Computed values

Formula & Symmetry & System & Method & Remark & Result \\
\hline
theta-alumina & - & Al-site Nb (6-fold site), sublattice concentration 1/12 & HSE06 & doubtful: differences from other cells or methods may come from unequal k-meshes, smearings or other settings & maximum site-projected spin moment 1.118 μ_B \\
Ti4NbAl11 & P4mm & - & vdW-DF-C09 & - & average DOS within approximately ±0.4 eV of the Fermi level 0.434 states/eV per atom \\
barium strontium tantalum oxide Ba$_{3}$SrTa$_{2}$O$_{9}$ & P-3m1, No. 164 & O-site H (6-fold site), sublattice concentration 1/27 & LDA & doubtful: it includes the strain energy of another functional's geometry & substitution energy E$_{sub}$ 5.46 eV \\
Ir-Cu-Al compound IrCu$_{3}$Al$_{6}$ & - & (11-20) surface slab, approximately 8 Å thick, with Co on the outermost Al sites & HISS & - & calculated energy gap 0.00 eV \\
lithium rhenium nitride Li$_{5}$ReN$_{4}$ & Pmmn, No. 59 & - & r2SCAN & - & E$_{onset}$ (α = 10 μm⁻¹) 3.624 eV; power reflection coefficient at 589 nm 17.59 %; refractive index n (λ = 589 nm) 2.445; extinction coefficient κ (λ = 589 nm) 0.000; refractive index n (λ = 193 nm) 1.976; extinction coefficient κ (λ = 193 nm) 1.052 \\
barium iridium rhodium phosphide BaIrRhP$_{2}$ & I-4m2, No. 119 & - & PBEsol & - & average DOS within approximately ±0.2 eV of the Fermi level 0.516 states/eV per atom; G$_{Hill}$ 57.48 GPa; isotropic Young's modulus in the Voigt–Reuss–Hill (VRH) scheme 145.8 GPa; C11 227.5 GPa; C12 102.3 GPa; C13 55.48 GPa \\
ordered CsHgBrI$_{1.5}$Cl$_{0.5}$ & Pm, No. 6 & - & PBEsol & doubtful: the cell and its end members may not have kept one structure & excess enthalpy over a mechanical mixture of P21/m CsHgBrI$_{2}$ and P21/m CsHgBrCl$_{2}$ 1.674 meV/atom \\
hafnium vanadium oxide HfVO$_{4}$ & - & (001) surface slab, thickness ≈ 10 Å, indexed as {110} in the underlying tetragonal cell & HISS & - & maximum site-projected spin moment 0.886 μ_B \\
Mg$_{3}$Zn$_{3}$Se$_{4}$Te$_{2}$ & P3m1, No. 156 & Te-site Bi (site 1 of 2), sublattice concentration 1/6 & LDA & doubtful: the moment doesn't fit the electron count, so bands are partly filled on this k-mesh & total spin magnetic moment of the cell 0.554 μ_B; maximum site-projected spin moment 0.240 μ_B \\
Fe4Co8InGa3 & Pm-3m & - & PBEsol & - & formation energy from the elements -0.14 eV atom⁻¹ \\
CdZn2S3 & P31m & (10-10) surface, 11.7 Å film & HSE06 & - & calculated energy gap 3.15 eV \\
Al2PAs & R-3m & (11-20) surface, 5.4 Å film & LDA & - & average DOS within approximately ±0.2 eV of the Fermi level 0.363 states/eV per atom \\
Sr7CaRu4Ga4 & R3m & - & PET-OMAD-S (machine-learned potential) & - & K$_{0}$ 41 GPa \\
barium scandium titanium oxide Ba$_{3}$ScTi$_{2}$O$_{9}$ & P-3m1, No. 164 & neutral missing Ba atom (site 1 of 2), 30-atom host supercell & vdW-DF2 & doubtful: a missing or small moment may come from starting with too little spin, or none & average DOS within approximately ±0.4 eV of the Fermi level 0.663 states/eV per atom; total spin magnetic moment of the cell 0.004 μ_B; maximum site-projected spin moment 0.001 μ_B \\
yttrium palladium arsenide Y$_{2}$PdAs$_{2}$ & P6$_{3}$mc, No. 186 & Pd-site Ni, sublattice concentration 1/8 & r2SCAN-L & - & average DOS within approximately ±0.4 eV of the Fermi level 0.219 states/eV per atom \\
Zn$_{6}$S$_{2}$Se$_{3}$Te & Cm, No. 8 & Se-site P (site 2 of 3), sublattice concentration 1/9 & r2SCAN & - & calculated widest DOS gap near the Fermi level E$_{F}$ 1.681 eV; calculated energy of the lowest unoccupied state relative to the highest occupied state 0.000 eV \\
indium rhodium fluoride InRhF$_{6}$ & C2/m, No. 12 & neutral missing F atom (site 2 of 2), 32-atom host supercell & rVV10 & - & calculated widest DOS gap near the Fermi level E$_{F}$ 0.451 eV; calculated energy of the lowest unoccupied state relative to the highest occupied state 0.451 eV \\
RuCo6 & R-3 & (10-11) surface, 12.4 Å film & GAM & doubtful: it includes the strain energy of another functional's geometry & surface energy per unit area 2.69 J/m2 \\
Mg-V-Co compound MgVCo$_{2}$ & P4/mmm, No. 123 & neutral Co-on-vanadium antisite, 32-atom host supercell & LDA (VWN) & - & average DOS within approximately ±0.4 eV of the Fermi level 1.064 states/eV per atom; spin polarization near the Fermi level -5.05 %; total spin magnetic moment of the cell 7.533 μ_B; maximum site-projected spin moment 1.490 μ_B \\
Rb$_{2}$VF$_{2}$Cl$_{4}$ & C2/m, No. 12 & - & r2SCAN & - & formation energy from the elements -2.35 eV atom⁻¹ \\
cesium potassium palladium hydride CsKPdH$_{6}$ & F-43m, No. 216 & - & PET-MAD-S 1.6 (machine-learned potential) & - & formation energy from the elements -0.23 eV atom⁻¹ \\
orthorhombic SiSe2 & Ibam & Re substituting for Si, 1 in 16 & SevenNet-l3i5+D3(BJ) (machine-learned potential) & - & substitution energy E$_{sub}$ 1.71 eV \\
gallium aluminum antimonide Ga$_{5}$AlSb$_{6}$ & Pmm2, No. 25 & neutral missing Sb atom (site 1 of 4), 24-atom supercell, referenced to the pure elements & PBEsol+D3(BJ) & doubtful: it includes the strain energy of another functional's geometry & formation enthalpy 3.12 eV \\
sodium tin selenide Na$_{4}$SnSe$_{4}$ & P-42$_{1}$c, No. 114 & (001) facet, 3.6 Å thick film & HSE06 & - & electron affinity (EA) 3.38 eV \\